First-principles data

ZrSiC2 (space group P3m1), neutral missing zirconium atom (v_Zr) (site 2 of 3), 36-atom cell, from the pure elements | GGA-PBEsol (remark: doubtful: it includes the strain energy of another functional's geometry) | formation energy: 7.98 eV
TiMoCoAl5 (space group P4/mmm), neutral cobalt antisite on the aluminum site (Co_Al) (next to 8 Al and 4 Mo), 32-atom cell, from the pure elements | GGA-PBE | formation energy: 0.97 eV
fcc Pd, neutral hydrogen interstitial defect (H_i), 27-atom cell, from the pure elements | MACE-MPA-0 (machine-learned potential) | formation energy: -0.26 eV
vacancy-ordered double perovskite Cs2HfI6, neutral missing hafnium atom (v_Hf), 36-atom cell, from the pure elements | revPBE (remark: doubtful: it includes the strain energy of another functional's geometry) | formation energy: 7.52 eV
ordered WS1.5Se0.5 (space group P3m1), neutral hydrogen interstitial defect (H_i), 24-atom cell, from the pure elements | LDA (remark: doubtful: it includes the strain energy of another functional's geometry) | formation energy: 0.93 eV
Mg2CdZnO4 (space group Pmm2), neutral Zn vacancy, 32-atom cell, from the pure elements | r2SCAN+D3(BJ)-ATM | formation energy: 4.61 eV
InGa3As2Sb2 (space group Pm), neutral missing arsenic atom (v_As) (next to 3 Ga and 1 In), 32-atom cell, from the pure elements | PBE+D3(BJ) (remark: doubtful: it includes the strain energy of another functional's geometry) | formation energy: 1.83 eV
NbSnSe4 (space group P-3m1), neutral missing selenium atom (v_Se) (next to 3 Sn), 24-atom cell, from the pure elements | r2SCAN+D3(BJ) | formation energy: 1.61 eV